Simulation summary

With transition-state theory on r2SCAN+rVV10, we obtain for one H2O molecule in amorphous GeS2 (at one cell's bottleneck, centred 2.45 Å from the nearest atom of the undisturbed glass, closest contact H to S 2.22 Å) (remark: not checked against measurements; a learned potential made the glass; may hold only below about 10^3 Pa; uncertain by an order of magnitude or more; a real film may be far more permeable) a log10(P in mol/m/s/Pa) for the given cell, dilute-gas regime, 25 °C of -14.8. With harmonic transition-state theory on optB88-vdW//rev-vdW-DF2, we obtain for the decomposition of surface-bound RhCl(PF3)2 to surface-bound Rh(PF3)2 and Cl on Rh(211) with 7.3 coadsorbed CO per nm² (1.78 nm² of surface per periodic cell) (remark: the same calculation in rev-vdW-DF2 missed its lab check on clean surfaces' barriers; may be too fast, as any rise to the separated fragments isn't counted) a log10 of the unblocked reaction probability per gas-surface encounter at 300 °C (no blocking by the layer) of 0.0. With PBEsol on HSE06 geometries, we obtain for Fe on Ga's site next to Li on Ga's site in beta-Ga2O3 (space group C2/m) (charge -1, spin 2, on the Ga site with 4 O at a mean 1.84 Å and the Ga site with 6 O at a mean 2.00 Å, about C1 symmetry, nucleus: Ga with 6 O at 1.93 to 2.07 Å, 3.03 Å from the atom with the most spin) a ⁶⁹Ga nuclear quadrupole coupling eQV_zz/h of 18.3 MHz and a Voronoi spin population of the atom of 0.011 electrons. Calculations on the V_{Ga}–Sn_{Ga} pair in zinc-blende GaAs (charge 0, spin 1, about Cs symmetry, nucleus: Ga with 4 As at 2.44 to 2.47 Å, 2.44 Å from the atom with the most spin) with HSE06 (remark: probably depends on the cell's size; the isotropic part lacks core polarization) yield a Fermi contact term for ⁶⁹Ga of -23.3 MHz and an axial hyperfine coupling constant b of ⁶⁹Ga (with A∥ = a + 2b) of 1.35 MHz. Calculations on the point defect Ru_{i} in AlGa7As8 (space group No. 216) (ordered alloy) with r2SCAN (remark: the spin is unsure; a lower state may be missing) yield an unpaired electron count at charge +2 of 0.0, an unpaired electron count at charge +1 of 1, an unpaired electron count at charge 0 of 2, a local magnetic moment on the Ru atom in charge state +1, within its PAW sphere of 0.79 μB and a local magnetic moment on the Ru atom in charge state 0, within its PAW sphere of 1.49 μB. Calculations on the Ta_{Hf}–Sc_{Hf} pair in monoclinic HfO2 (space group No. 14) (lowest-energy structure taken separately for each charge) with HSE06 (remark: the supercell may bias an open shell's anisotropy; not checked against measurements) yield a rate of change of the formation energy with equibiaxial tensile strain in (001), charge -1, Fermi level at the top of the valence band of 5 meV/% and a rate of change of formation energy with axial tensile strain, stress applied along [100] only, charge -1, electron chemical potential at the valence band maximum of -36 meV/%. Calculations on SiH2Cl2 on the Si-precovered (14.5 atoms nm⁻²), Si-terminated tetragonal WSi2(112) surface (1.24 nm² of surface per periodic cell) with RPBE//rev-vdW-DF2 (remark: the same calculation in rev-vdW-DF2 missed its lab check on clean surfaces; the surface itself rearranges; the layer rearranges into a lower form than its reference; an adsorbed state may be short-lived; the search may have missed a lower arrangement of the layer) yield an E_ads (negative if bound) of -0.02 eV and a ΔE_ads relative to the clean surface (positive = weaker adsorption) of -0.19 eV. With r2SCAN, we obtain for a Ga atom (bonded to 5 O at 1.89 to 1.98 Å) in amorphous InGaZnO_x (In/Ga/Zn molar ratio 1/3/2) (quenched, defect-free, sample ID 6) (remark: such values missed their lab check; a learned potential made the glass) a ⁷¹Ga quadrupolar coupling constant C_Q of 14.6 MHz and a η (EFG) of 0.58. With optB88-vdW//rev-vdW-DF2, we obtain for the reaction TiCpCl3* → TiCpCl2* + Cl* on Al-terminated Al3Ti(110) precovered with 5.0 C2H5 per nm² (1.4 nm² of surface per periodic cell) (remark: the same calculation in rev-vdW-DF2 missed its lab check on clean surfaces' barriers; the program warned about an electronic state; the layer rearranges into a higher form than its reference, and a lower one may exist) an energy barrier for the surface reaction from the adsorbed initial state of 0.63 eV and an ETS − E(gas-phase reactant) of -0.02 eV. Calculations on the Y_{Zr}–N_{O} pair in monoclinic ZrO2 (space group No. 14) (charge +3, at a 3-fold site of O, C1 symmetry, local vibrational mode: the 2nd highest of 2, an asymmetric O-N-O stretch) with r2SCAN (remark: its lab check passed, but had no case like this) yield a ν_harm(¹⁵N) − ν_harm(¹⁴N) for isotopic substitution of the defect N of -18.7 cm⁻¹. Calculations on an O atom (bonded to 3 In and 1 Ga at 1.93 to 2.17 Å) in amorphous In-Ga oxide (In:Ga = 3:1) (defect-free, quenched sample 5) with r2SCAN (remark: such values missed their lab check; a learned potential made the glass) yield a NQCC C_Q for ¹⁷O of -1.61 MHz and a η (EFG) of 0.77. Calculations on the point defect Cd_{Sn} in tetragonal rutile SnO2 (lowest-energy structure taken separately for each charge) with r2SCAN (remark: the supercell may bias an open shell's anisotropy; not checked against measurements) yield a rate of change of the formation energy with equibiaxial tensile strain in (001), charge -1, Fermi level at the top of the valence band of -102 meV/% and a rate of change of formation energy with axial tensile strain, stress applied along [100] only, charge -1, electron chemical potential at the valence band maximum of -20 meV/%. With HSE06, we obtain for an interstitial O atom near the interface of Al2SiO5 with GaN(0001) (0.0 Å into the amorphous Al2SiO5 from interface 2, the N face, (000-1), of GaN against Al2SiO5, bonded to 1 Al + 3 Ga at charge +2, bonded to 1 Ga + 2 Si at charge -2) (remark: one site in one model; shallow levels aren't counted; includes a wider rearrangement of the stack; the defect moves or rebonds away from this site; its depth differs with its charge) a lowest-energy charge state with the Fermi level at the GaN valence band edge of 2 e and a lowest-energy charge state with the Fermi level at the GaN CBM of -2 e. Calculations on a C atom (in C13H17HfO; bonded to H, 2 C and Hf; C-C 1.41 to 1.42 Å, C-Hf 2.55 Å; one of 4 alike) of the adsorbed product of the step O-H* + Hf(MeCp)2Me(OMe) → O-Hf(MeCp)2(OMe)* + CH4 on hydroxylated α-Al2O3(0001), with 15.3 bridging OH per nm² (coverage 0.73 per nm²) with PBEsol ΔSCF on r2SCAN+rVV10 geometries (remark: not checked against measurements; the product may have lower forms) yield a core-level C 1s binding-energy shift (relative to C bonded to H, 2 C and Hf in gaseous Hf(MeCp)2Me(OMe), a mean over 4 such atoms) of -1.64 eV. Calculations on a surface Y atom (bonded to 5 O; 1.6 Å below the adsorbate-free surface's top heavy atom; one of 2 alike) beside the adsorbed product of the step O-H* + AlMe3 → O-AlMe2* + CH4 on bixbyite-phase Y2O3(111) after hydroxylation, with 3.1 OH/nm² in bridging positions (surface concentration Γ = 0.52 nm⁻²) with HSE06 ΔSCF on r2SCAN+rVV10 geometries (remark: its lab check passed, but had no case like this; its calibration, in a metal, may not carry over; the product may have lower forms; less sure for a transition metal in a compound) yield an Y 3d5/2 binding energy (referenced to the vacuum level of the adsorbate-free surface, calibrated to one measured line) of 160.26 eV. Calculations on an additional H atom in a-Ru70Ta30 (mean across simulation cells, at the energetically most favorable site) with r2SCAN (remark: a learned potential made the glass) yield a distance from H to the nearest host atom of 1.83 angstrom and a H coordination number of 5.